Computed values

PBE+D3(BJ) gives a (100)-oriented slab of barium hydride chloride (thickness of about 9 Å, with substitution of the outermost Ba by Ca) a computed band gap of 3.89 eV.

SevenNet-l3i5 (machine-learned potential) gives Zn<sub>2</sub>EuPAs (space group P3m1, No. 156) a formation energy of -0.72 eV per atom.

DFT-r2SCAN gives wurtzite lithium bromide a unit-cell parameter a of 4.141 Å and a lattice parameter c of 6.673 Å.

DFT-PBEsol predicts that the scandium indium oxide ScIn<sub>3</sub>O<sub>6</sub> (space group R32, No. 155) (remark: doubtful) has a hole effective mass m<sub>h</sub>* harmonically averaged over directions of 1.882 mₑ.

Experiment gives unstrained Cu2Sb (Cu2Sb type, P4/nmm) a = 4, c = 6.1 Å. DFT-PBE predicts that Cu2Sb (space group P4/nmm) (under -1.5% of biaxial strain in the (001) plane) has a unit-cell parameter a of 3.972 Å and a lattice parameter c of 6.237 Å.

DFT-PBEsol predicts that a cobalt atom occupying a silicon lattice site in ordered Si<sub>0.5</sub>Ge<sub>0.5</sub> (space group Pmma, No. 51) (-1.2% biaxial strain in the (100) plane (cubic {110}), 1 in 16 substituted) has a computed energy gap between occupied and unoccupied states of 0.000 eV.

SevenNet-0 (machine-learned potential) predicts that the (010) surface of CoAg<sub>2</sub>Cu intermetallic (space group C2/m, No. 12) (film thickness 6.7 Å) has a specific surface energy of 1.09 J/m2.

PBE+D3(BJ) predicts that ordered AlSe<sub>0.5</sub>S<sub>0.5</sub> (space group P-6m2, No. 187) has a unit-cell parameter a of 3.639 Å and a lattice parameter c of 16.01 Å.

DFT-PBEsol predicts that t-zirconium oxide(100) surface (film thickness 9.0 Å) has a valence band maximum below the vacuum level of 5.16 eV.

DFT-PBE predicts that a (110)-oriented slab of indium(III) antimonide (~9 Å thick) has an electron affinity of 3.86 eV.

MS2 gives a sheet of 1T-SnSe2 (space group P-3m1) (4 layers) a hole effective mass m<sub>h</sub>* harmonically averaged over directions of 0.437 mₑ.

PET-OMat-S (machine-learned potential) predicts that a neutral missing silicon atom (next to 4 Ge) in Si<sub>2</sub>CGe (space group Pmm2, No. 25) (32-atom supercell, referenced to the pure elements) has an energy of formation of 0.29 eV.